compound	space group	case	theory	remark	magnetic moment per atom [μB per atom]
Mn3Fe2RuAs3	Amm2	-	PBE	-	1.41
MnCuZn2	P4/mmm	-	LDA	-	0.66
Cd3CoS4	Amm2	-	HSE06	-	0.38
tetragonal MnZnS2	P4/mmm	(110) surface, 9.8 Å thick layer	LDA	-	1.03
FeCoNi	Imm2	(100) surface, 3.7 Å film	PBE	-	1.80
tetragonal FeCo3PdNi3	P-4m2	-	PBE	-	1.20
RuFe2Pd	P4/mmm	(110) surface, 4.2 Å film	PBEsol	not the ground state	1.82
CdCl2-type nickel chloride	-	nanosheet, 2-layer slab	PBE	-	0.67
MnCdV2O7	C2	-	LDA	not the ground state	0.45
siderite (iron carbonate)	-	-	PBEsol	-	0.80
CdI2-type manganese(II) iodide	-	nanosheet, 2-layer slab	WC	not the ground state	1.67
orthorhombic VOClBr	Imm2	nanosheet, 2-layer slab	vdW-DF-C09	-	0.25